Computed values

C on O's site next to interstitial Cu in alpha-quartz SiO2 in P3221 (net spin 0 μB at charge +3 and 1 μB at charge +2, in a metastable form at charge +2) was studied in HSE06 (remark: the same atoms are lower as another defect; a lower electronic state was found; the pair isn't bound at some charges; an unsure charge correction; one vibration describes it poorly; such barriers missed their lab check, and real ones can be far lower), where its classical hole capture barrier at charge +2 from the configuration coordinate diagram equals 0.02 eV and its ΔEb for h⁺ capture (Marcus), initial charge state +2 equals 0.01 eV.
The Vac(Zn)–Al(Zn) pair in InGaZnO₄ in P2/m, #10 (ordered cations, spin moment of 1 μB in the 0 charge state and 0 μB in the -1 charge state) was studied in DD-r2SCAN (remark: one charge is never the lowest (negative U); the carrier changes its orbital on the way; from an extrapolated curve; such barriers missed their lab check, and real ones can be far lower), where its classical hole capture barrier at charge -1 from the configuration coordinate diagram equals 0.02 eV.
Within HISS, N(O) in anatase TiO₂ (total magnetic moment 0 μB for q = +5 and 1 μB for q = +4) (remark: it has rearranged away from the named sites; one charge is never the lowest (negative U); an unsure charge correction; from an extrapolated curve; such barriers missed their lab check, and real ones can be far lower) is found to have a height of the crossing point above the initial-state minimum in the configuration coordinate diagram, electron capture at q = +5 of 0.00 eV.
W on Hf's site next to a vacancy of O in monoclinic HfO2 in P21/c (on the O site with 3 Hf neighbours at a mean 2.08 Å, net spin 3 μB at charge -1 and 2 μB at charge -2) was studied in DD-r2SCAN (remark: the spin is unsure; the carrier changes its orbital on the way; from an extrapolated curve; such barriers missed their lab check, and real ones can be far lower), where its height of the crossing point above the initial-state minimum in the configuration coordinate diagram, electron capture at q = -1 equals 0.00 eV.
Within r2SCAN, Ta on Hf's site next to interstitial H in HfZrO4 in Pc (net spin 0 μB at charge -2 and 1 μB at charge -3) (remark: such barriers missed their lab check, and real ones can be far lower) is found to have a height of the crossing point above the initial-state minimum in the configuration coordinate diagram, electron capture at q = -2 of 0.11 eV.
Within r2SCAN, the Oᵢ–Hᵢ pair in bixbyite In₂O₃ in Ia3̄, #206 (total magnetic moment 1 μB for q = 0 and 0 μB for q = -1) (remark: one charge is never the lowest (negative U); such barriers missed their lab check, and real ones can be far lower) is found to have a height of the crossing point above the initial-state minimum in the configuration coordinate diagram, electron capture at q = 0 of 0.03 eV.
Os(Al) in wurtzite AlN (total magnetic moment 1 μB for q = +2 and 0 μB for q = +1) was studied in DD-r2SCAN (remark: from an extrapolated curve; such barriers missed their lab check, and real ones can be far lower), where its classical hole capture barrier at charge +1 from the configuration coordinate diagram equals 0.53 eV.
Within r2SCAN, Vac(N) in zincblende BN (total magnetic moment 1 μB for q = 0 and 0 μB for q = -1) (remark: a lower electronic state was found; from an extrapolated curve; such barriers missed their lab check, and real ones can be far lower) is found to have a classical hole capture barrier at charge -1 from the configuration coordinate diagram of 1.45 eV.
Fe(Zr) in monoclinic ZrO₂ in P2₁/c, #14 (total magnetic moment 4 μB for q = 0 and 5 μB for q = -1) was studied in HSE06 (remark: the spin is unsure; the host also self-traps holes; from an extrapolated curve; such barriers missed their lab check, and real ones can be far lower), where its classical hole capture barrier at charge -1 from the configuration coordinate diagram equals 0.01 eV and its ΔEb for h⁺ capture (Marcus), initial charge state -1 equals 0.02 eV.
Ge(Cd) in zincblende CdTe (total magnetic moment 0 μB for q = +2 and 1 μB for q = +1) was studied in DD-r2SCAN (remark: from an extrapolated curve; such barriers missed their lab check, and real ones can be far lower), where its height of the crossing point above the initial-state minimum in the configuration coordinate diagram, electron capture at q = +2 equals 0.46 eV.
Os(Ga) in monoclinic Ga₂O₃ (6-fold O-coordinated Ga site, mean distance 2.00 Å, total magnetic moment 2 μB for q = +1 and 1 μB for q = 0) was studied in DD-r2SCAN (remark: such barriers missed their lab check, and real ones can be far lower), where its height of the crossing point above the initial-state minimum in the configuration coordinate diagram, electron capture at q = +1 equals 0.12 eV and its Marcus barrier for electron capture in charge state +1 equals 0.11 eV.
Interstitial Ag in α-Al2O3 in R-3c (net spin 1 μB at charge 0 and 0 μB at charge -1, in a metastable form at charge 0) was studied in HSE06 (remark: one charge is never the lowest (negative U); one vibration describes it poorly; such barriers missed their lab check, and real ones can be far lower), where its height of the crossing point above the initial-state minimum in the configuration coordinate diagram, electron capture at q = 0 equals 0.01 eV and its Marcus barrier for electron capture in charge state 0 equals 0.00 eV.
Cr(Ga) in cubic GaSb (total magnetic moment 3 μB for q = 0 and 4 μB for q = -1) was studied in r2SCAN (remark: may be a broken-symmetry spin state; from an extrapolated curve; such barriers missed their lab check, and real ones can be far lower), where its height of the crossing point above the initial-state minimum in the configuration coordinate diagram, electron capture at q = 0 equals 0.02 eV and its classical hole capture barrier at charge -1 from the configuration coordinate diagram equals 0.20 eV.
In on Ga's site next to Zn on Ga's site in wurtzite GaN in P63mc (net spin 1 μB at charge 0 and 0 μB at charge -1) was studied in HSE06 (remark: such barriers missed their lab check, and real ones can be far lower), where its height of the crossing point above the initial-state minimum in the configuration coordinate diagram, electron capture at q = 0 equals 1.70 eV.
Within HISS, C on La's site in hexagonal La2O3 in P-3m1 (net spin 1 μB at charge +2 and 0 μB at charge +1) (remark: the same atoms are lower as another defect; such barriers missed their lab check, and real ones can be far lower) is found to have a height of the crossing point above the initial-state minimum in the configuration coordinate diagram, electron capture at q = +2 of 1.44 eV and a Marcus barrier for electron capture in charge state +2 of 2.27 eV.
Interstitial Au in zinc-blende GaAs in F-43m (net spin 1 μB at charge 0 and 0 μB at charge -1, in a metastable form at charge -1) was studied in DD-r2SCAN (remark: one charge is never the lowest (negative U); such barriers missed their lab check, and real ones can be far lower), where its height of the crossing point above the initial-state minimum in the configuration coordinate diagram, electron capture at q = 0 equals 0.01 eV, its Marcus barrier for electron capture in charge state 0 equals 0.01 eV and its ΔEb for h⁺ capture (Marcus), initial charge state -1 equals 0.40 eV.
N(S) in cubic ZnS (total magnetic moment 1 μB for q = 0 and 0 μB for q = -1) was studied in HISS (remark: one vibration describes it poorly; from an extrapolated curve; such barriers missed their lab check, and real ones can be far lower), where its classical hole capture barrier at charge -1 from the configuration coordinate diagram equals 0.01 eV.
Within HISS, Fe(Y) in cubic Y₂O₃ (6-fold O-coordinated Y site, mean distance 2.28 Å, total magnetic moment 5 μB for q = 0 and 4 μB for q = -1) (remark: such barriers missed their lab check, and real ones can be far lower) is found to have a height of the crossing point above the initial-state minimum in the configuration coordinate diagram, electron capture at q = 0 of 0.46 eV and a Marcus barrier for electron capture in charge state 0 of 0.41 eV.
Within HSE06, the Oᵢ–Si(C) pair in 4H-SiC (quasi-cubic C site, spin moment 1 μB in charge state +1 and 0 μB in charge state 0) (remark: one charge is never the lowest (negative U); from an extrapolated curve; such barriers missed their lab check, and real ones can be far lower) is found to have a classical hole capture barrier at charge 0 from the configuration coordinate diagram of 0.13 eV.
Re(Mg) in MgO in Fm3̄m, #225 (total magnetic moment 2 μB for q = +1 and 1 μB for q = 0) was studied in r2SCAN (remark: the carrier changes its orbital on the way; from an extrapolated curve; such barriers missed their lab check, and real ones can be far lower), where its classical hole capture barrier at charge 0 from the configuration coordinate diagram equals 1.50 eV.
Within HSE06, the C(Ge)–C(Ge) pair in diamond-cubic Ge in Fd3̄m, #227 (total magnetic moment 1 μB for q = -1 and 0 μB for q = -2) (remark: the spin is unsure; the pair isn't bound at some charges; such barriers missed their lab check, and real ones can be far lower) is found to have a height of the crossing point above the initial-state minimum in the configuration coordinate diagram, electron capture at q = -1 of 0.00 eV, a Marcus barrier for electron capture in charge state -1 of 0.00 eV and a ΔEb for h⁺ capture (Marcus), initial charge state -2 of 0.52 eV.
Within r2SCAN, Ti(B) in zincblende BAs (net spin moment: 0 μB for charge +1, 1 μB for charge 0, metastable defect configuration for charge +1) (remark: such barriers missed their lab check, and real ones can be far lower) is found to have a classical hole capture barrier at charge 0 from the configuration coordinate diagram of 0.25 eV and a ΔEb for h⁺ capture (Marcus), initial charge state 0 of 0.25 eV.
Within HSE06, the Te(Si)–Pt(Si) pair in Si-I (total magnetic moment 1 μB for q = +1 and 0 μB for q = 0) (remark: the spin is unsure; from an extrapolated curve; such barriers missed their lab check, and real ones can be far lower) is found to have a classical hole capture barrier at charge 0 from the configuration coordinate diagram of 0.31 eV.
Pd(In) in zincblende InP in F4̄3m, #216 (total magnetic moment 3 μB for q = 0 and 2 μB for q = -1) was studied in HSE06 (remark: the spin is unsure; from an extrapolated curve; such barriers missed their lab check, and real ones can be far lower), where its height of the crossing point above the initial-state minimum in the configuration coordinate diagram, electron capture at q = 0 equals 0.35 eV.
Ge(Zn) in ZnTe in F4̄3m, #216 (total magnetic moment 1 μB for q = +1 and 0 μB for q = 0) was studied in HISS (remark: such barriers missed their lab check, and real ones can be far lower), where its height of the crossing point above the initial-state minimum in the configuration coordinate diagram, electron capture at q = +1 equals 1.46 eV, its Marcus barrier for electron capture in charge state +1 equals 1.57 eV, its classical hole capture barrier at charge 0 from the configuration coordinate diagram equals 0.67 eV and its ΔEb for h⁺ capture (Marcus), initial charge state 0 equals 0.43 eV.
Vac(O) in ceria (CeO₂) in Fm3̄m, #225 (total magnetic moment 1 μB for q = +1 and 2 μB for q = 0) was studied in DD-r2SCAN (remark: a real capture probably passes through an excited state; from an extrapolated curve; such barriers missed their lab check, and real ones can be far lower), where its height of the crossing point above the initial-state minimum in the configuration coordinate diagram, electron capture at q = +1 equals 0.00 eV and its Marcus barrier for electron capture in charge state +1 equals 0.00 eV.
P(O) in wurtzite ZnO in P6₃mc, #186 (total magnetic moment 1 μB for q = 0 and 0 μB for q = -1) was studied in HISS (remark: the carrier changes its orbital on the way; such barriers missed their lab check, and real ones can be far lower), where its height of the crossing point above the initial-state minimum in the configuration coordinate diagram, electron capture at q = 0 equals 0.04 eV, its Marcus barrier for electron capture in charge state 0 equals 0.05 eV and its ΔEb for h⁺ capture (Marcus), initial charge state -1 equals 0.84 eV.
Within HSE06, Ag on Ga's site in zinc-blende GaP in F-43m (net spin 1 μB at charge -1 and 0 μB at charge -2) (remark: from an extrapolated curve; such barriers missed their lab check, and real ones can be far lower) is found to have a classical hole capture barrier at charge -2 from the configuration coordinate diagram of 1.04 eV.
Within HSE06, the C(N)–B(Si) pair in β-Si₃N₄ (3-fold Si-coordinated N site, mean distance 1.73 Å, total magnetic moment 0 μB for q = 0 and 1 μB for q = -1) (remark: from an extrapolated curve; such barriers missed their lab check, and real ones can be far lower) is found to have a height of the crossing point above the initial-state minimum in the configuration coordinate diagram, electron capture at q = 0 of 0.04 eV.
Ag(Si) in zincblende Si₀.₅Ge₀.₅ in F4̄3m, #216 (atomically ordered alloy, net magnetization 2 μB/cell (q = +1), 1 μB/cell (q = 0)) was studied in r2SCAN (remark: the spin is unsure; such barriers missed their lab check, and real ones can be far lower), where its classical hole capture barrier at charge 0 from the configuration coordinate diagram equals 0.00 eV and its ΔEb for h⁺ capture (Marcus), initial charge state 0 equals 0.00 eV.
Ni(Sn) in rutile SnO₂ (net spin moment: 0 μB for charge 0, 1 μB for charge -1, metastable defect configuration for charge -1) was studied in HISS (remark: a lower electronic state was found; from an extrapolated curve; such barriers missed their lab check, and real ones can be far lower), where its height of the crossing point above the initial-state minimum in the configuration coordinate diagram, electron capture at q = 0 equals 0.50 eV.
B on Be's site in wurtzite BeO in P63mc (net spin 1 μB at charge 0 and 0 μB at charge -1) was studied in DD-r2SCAN (remark: one charge is never the lowest (negative U); such barriers missed their lab check, and real ones can be far lower), where its height of the crossing point above the initial-state minimum in the configuration coordinate diagram, electron capture at q = 0 equals 0.13 eV and its Marcus barrier for electron capture in charge state 0 equals 0.08 eV.